## Ga2SbAs (P-4m2), on the lattice of In2SbAs
PBE+D3(BJ) results
computed Eg: 0.00 eV
experimental value: unstrained GaAs0.5Sb0.5 (alloy, F-43m): band gap 0.81 eV